At the DFT (PBE) level, ordered Ga0.75Al0.25As [Cm] (remark: doubtful: it includes the strain energy of another functional's geometry) shows a formation energy of -0.4 eV/atom.
According to DFT (PBEsol), MoGaAs [I4mm] has a formation energy of -0.3 eV/atom.
At the PET-OMAD-S (machine-learned potential) level, ordered Ga0.5Al0.5N [R-3m] shows a formation energy of -0.8 eV/atom.
According to MACE-MPA-0 (machine-learned potential), ordered Si1.5Ge1.5N4 [C2] has a formation energy of -0.5 eV/atom.
At the DFT (PBE) level, Ru4CuAg3 [R-3m] shows a formation energy of 0.5 eV/atom.
According to LAK, Pt6Li3Pd [Pm] (remark: doubtful: it includes the strain energy of another functional's geometry) has a formation energy of -0.4 eV/atom.
According to vdW-DF-cx, Zr2Ti2VN5 [Imm2] (remark: doubtful: it includes the strain energy of another functional's geometry) has a formation energy of -1.8 eV/atom.
According to DFT-LDA, Sn3SSe5 [Cm] (remark: doubtful: it includes the strain energy of another functional's geometry) has a formation energy of -0.3 eV/atom.
According to SevenNet-0 (machine-learned potential), Ni3In2Bi2 [C2/m] has a formation energy of -0.1 eV/atom.
At the DFT (PBEsol) level, PdCo2 [P63/mmc] (remark: doubtful: it includes the strain energy of another functional's geometry) shows a formation energy of 0.3 eV/atom.
At the DFT-LDA level, NaLiTaNbO6 [R3] (remark: doubtful: it includes the strain energy of another functional's geometry) shows a formation energy of -2.9 eV/atom.
At the PET-MAD-S 1.6 (machine-learned potential) level, hafnium(IV) selenide [P63/mmc] (remark: doubtful: it includes the strain energy of another functional's geometry) shows a formation energy of -1.3 eV/atom.
According to DFT-LDA, ordered In0.5Ga0.5Se [P-3m1] (remark: doubtful: it includes the strain energy of another functional's geometry) has a formation energy of -0.5 eV/atom.
At the DFT (PBEsol) level, a sheet of In4Ga2SeS5 (remark: doubtful: it includes the strain energy of another functional's geometry) shows a formation energy of -0.5 eV/atom.
According to PBE+D3(BJ), Bi2Sb2Se3Te2S [Pm] has a formation energy of -0.3 eV/atom.
According to MACE-MPA-0 (machine-learned potential), a sheet of tetragonal ferrous telluride [P4/nmm] (number of layers: 1) (remark: doubtful: it includes the strain energy of another functional's geometry) has a formation energy of -0.1 eV/atom.